DFT results

formula, symmetry, system, method, remark, electron affinity [eV]
3R-MoSSe, R3m, "2D sheet, 3L", HSE06@PBE, doubtful, 3.21